r²SCAN gives Hf_Ga + H near the interface of amorphous Al₂O₃ on amorphous InGa₃Zn₂O₈ (d_int = 2.2 Å (in a-InGa₃Zn₂O₈, from interface #1)) (remark: one site in one model; shallow levels aren't counted) a thermodynamically stable charge state for all Fermi levels in the gap of amorphous InGa₃Zn₂O₈ of 2 e.
scalar-relativistic r2SCAN gives an isolated pair of neutral I and Ba atoms (lowest electronic state found, spin-unrestricted) a N↑ − N↓ at 2.6 Å separation of 1.
rev-vdW-DF2 predicts that C substituting for one Si atom in the outermost atomic layer of Si-terminated TaSi₂(101̄2) has a C z-coordinate relative to the top atoms of the clean slab (positive towards vacuum) of -0.59 Å, a deviation of the carbon atom from the regular lattice position of 0.61 Å, a shortest d(C–Si) of 2.10 Å, a shortest d(C–Ta) of 2.28 Å, an atoms-in-molecules (AIM) charge of carbon of -1.54 e and a largest shift in a host atom's position of 0.15 Å.
HISS predicts that near-interfacial V_O defect with one H atom added, a-Al₂O₃ on a-SiO₂ (d_int = 1.2 Å (in a-Al₂O₃, from interface #1)) (remark: one site in one model; not checked against measurements) has an E_bind of H (isolated-atom reference, positive = stable against loss of the atom), same charge +1 with and without the atom of 3.84 eV, an E_bind of H (isolated-atom reference, positive = stable against loss of the atom), same charge 0 with and without the atom of 2.10 eV and an energy released on binding a free H atom, with the Fermi level at the conduction-band minimum of amorphous Al₂O₃ of 4.32 eV.
HSE06-D3(BJ)//r2SCAN+rVV10 gives the etch step (*O)3SnF + H2O(g) → (*O)2SnF(OH)···*OH (H2O adding across the Sn-O back bond; Sn in place of the reacting Si atom) on hydroxylated α-cristobalite SiO₂(101) (4.9 OH/nm², single silanols) (1.63 nm² supercell) (remark: r2SCAN+rVV10 missed its lab check on barriers) an E_a (from the adsorbed state) of 0.69 eV, a barrier height relative to the separated reactants of -0.18 eV and a reverse barrier height of 0.38 eV.
detailed balance with unit sticking on r2SCAN+rVV10//rev-vdW-DF2 gives Al(CH₃)I₂ on Al-terminated Al₃Ti(110) (remark: the same calculation in rev-vdW-DF2 missed its lab check on binding energies; some starts fell apart, so it may be short-lived) a log10 of the desorption rate constant in s⁻¹ at 200 °C of -4.1, a log10 of the desorption rate constant in s⁻¹ at 300 °C of -0.4 and a log10 of the desorption rate constant in s⁻¹ at 400 °C of 2.1.
LAK on r2SCAN geometries predicts that an O atom (bonded to 4 Zn; 3.00 Å from the defect) (the lower in coupling of 2 such) at interstitial H (charge -1; as a hydroxyl; nearest metals Zn at 2.3 Å, Zn at 2.3 Å, In at 2.5 Å, Zn at 2.6 Å and Zn at 2.6 Å) in amorphous InZnO_x (In/Zn = 1/5) (remark: such values missed their lab check; a learned potential made the glass; it may ionize in a larger cell; metals trap two of the electrons, and in HSE06 such forms are almost never as stable as charge +1; includes a lasting rearrangement of the glass) has a NQCC C_Q for ¹⁷O of 0.74 MHz.
PBEsol predicts that nickel cluster (n = 5) on a graphene support (no chemical reaction with the support) (remark: the same calculation in r2SCAN+rVV10 missed its lab check) has an energy of the heaped or upright form less the flat-lying form of -0.93 eV.
LAK gives a stack of monoclinic HfO2(010) between Mo(110) electrodes with 5.6 more O per nm² (remark: one small model of the interface) an areal density of electrons transferred to the electrode (Bader) of -7.38 per nm².
one-shot HSE06 on r2SCAN+rVV10 orbitals and geometries predicts that an M-phase (P21/c) ZrO₂ (111) film with 5 layers of metal ions and vacuum on both sides (2 H₂O(ads) per side per cell, cell area 49 Å²) (remark: not checked against measurements; sensitive to the arrangement of H; the k-mesh can miss a band edge) has a χ (bulk CBM, two-surface average) of 2.28 eV.
CCSD(T)//ωB97X-D3(BJ) predicts that the gas-phase EI fragmentation pathway CHClBrI + e⁻ → CHClI + Br⁺ + 2e⁻ has a 0 K thermochemical threshold energy of 14.15 eV.
r2SCAN+rVV10 predicts that a (001) superlattice of perovskite SrTiO3 and CaHfO3 (1 and 1 cation planes in turn, stress-free, space group Pc) (remark: not checked against measurements) has an O-projected weight of the valence band edge of 0.94, a Ti character of the CBM of 0.87 and an O character of the CBM of 0.10.
r2SCAN+rVV10 gives the etch step (*Si)(*SiF)2SiF + H2O(g) + H2O(g) → (*Si)(*SiF)2Si(OH) + HF(g) + H2O(g) (H2O replacing F, with a second H2O as the proton's relay) on F-covered Si(110) with one adatom bound to each topmost Si (1.25 nm² supercell) a change in zero-point energy from the adsorbed reactant to the transition state of -0.06 eV, a zero-point vibrational energy (ZPVE) contribution to the transition state energy relative to isolated reactants of 0.15 eV, a ZPVE correction to ΔE_coads of the two molecules in the pre-reaction state of 0.21 eV and a ZPE correction to the reaction energy (separated reactants → separated products) of -0.01 eV.
rev-vdW-DF2 gives the reaction CH3OH* → CH3* + OH* on N/Ti-terminated TiN(100) (remark: this method missed its lab check) an energy barrier for the surface reaction from the adsorbed initial state of 1.27 eV and an apparent activation energy relative to the gas-phase reactant of 0.55 eV.
optB88-vdW//rev-vdW-DF2 predicts that CH₃NH adsorbed on the Si/Ti-terminated Ti₅Si₃(0001) surface (remark: the same calculation in rev-vdW-DF2 missed its lab check; the program warned about an electronic state) has a ΔE_f (vs. CH₄(g), NH₃(g), H₂(g)) of -0.81 eV.
RPBE//r2SCAN+rVV10 predicts that the reaction Ti(CH3COO)4* + 4 H* (on O) → Ti vacancy holding 4 H + Ti(CH3COO)4(g) at a top Ti atom (originally bonded to 5 O) on adsorbate-free rutile-type TiO₂(110) (surface unit cell of 1.15 nm²) (remark: not checked against measurements; a state may be metastable; crowded by its periodic images; sensitive to the slab's thickness) has an energy to desorb the etch product of -0.08 eV.
rev-vdW-DF2 gives an α-In₂Se₃ homobilayer in the AcBbA BcCaB configuration with both tetrahedrally coordinated sides at the interface (compressive normal stress of 4 GPa across the layers, letters run bottom to top, capital letters denote anions) (remark: not checked against measurements; a layer's own planes slip at some shifts, so it may keep its form only by symmetry) an energy of the valence band top measured from the vacuum level above of -6.559 eV and an E_CBM w.r.t. the vacuum above the top surface of -6.070 eV.
transition-state theory on rev-vdW-DF2//r2SCAN+rVV10 predicts that bis(acetylacetonato)dicarbonylruthenium adsorbed on a full inhibitor layer of aniline (bound by aniline → C6H6N* + ½ H2; 1.9 per nm²) on Ru (0001), bare (in-plane cell area 1.57 nm², pressure of the gas 10 Pa) (remark: not checked against measurements; with estimated vibrations) has a log10 θ_eq of the intact molecule at 250 °C, neglecting reactions of 0.0.
r²SCAN predicts that an O atom (bonded to 3 Ga; 3.35 Å from the defect) at interstitial H (charge -1; as H on metal; nearest metals In at 1.8 Å, Zn at 2.0 Å, Ga at 2.9 Å, Ga at 3.0 Å and Ga at 3.2 Å) in glassy InGaZnO₄ (remark: such values missed their lab check; a learned potential made the glass; usually not the lowest form at this charge; includes a lasting rearrangement of the glass) has a NQCC C_Q for ¹⁷O of 3.96 MHz and an asymmetry parameter η of the electric field gradient tensor of 0.50.
optB88-vdW on rev-vdW-DF2 geometries predicts that an ordered monolayer of the sulfonic acid C12H26O3S (R-SO3H → RSO3* + ½ H2, R = dodecyl) on bare (110)-oriented tungsten surface (coverage 4.04 molecules nm⁻², 2 per surface cell) (remark: not checked against measurements) has a reaction energy per molecule relative to the uncoated surface and gas-phase molecules (negative = favorable) of -3.84 eV.
LC-ωPBE-D3(BJ)/SMD//B3LYP-D4 predicts that the oxidation of the Ge–Si bond in the SiGe cluster model Ge(OH)₂F-SiH₃ by HO₂⁻ in water (explicit solvation by 3 extra waters, 1 molar etchant, oxidation in more than one elementary step) (remark: this method missed its lab check; no saddle was found, so a constrained structure stands in for it) has a first transition-state free energy referenced to the reactants at infinite separation (germanium–oxygen bond formation, 25 °C) of 21.8 kJ/mol.
r2SCAN-D4//ωB97X-D3(BJ) gives the pre-reactive complex for the silylation reaction AlF₃ + SiHCl₃ → Al(SiCl₃)F₂ + HF in the gas phase (in the singlet electronic state) (remark: not checked against measurements) a H − H(separated reactants) at 298 K of -52.0 kJ/mol.
ωB97M-V//ωB97X-D3(BJ) predicts that dissociative electron attachment to gas-phase Ni(CO) giving Ni⁻ + CO (remark: not checked against measurements; unsure, as CCSD(T) disagrees; the double hybrid and the other functionals disagree) has a 0 K thermochemical threshold energy of 0.23 eV.
ωB97X-D3(BJ) predicts that the gas-phase ligand-exchange TS for MoCl₄ + SiH₂I₂ → MoCl₃I + SiH₂ClI (reaction in the triplet state) has an imag. freq. (abs. value) of 108 cm⁻¹, a Hirshfeld charge of the first reactant fragment of -0.10 e and a N_α − N_β on the first reactant fragment of 1.97.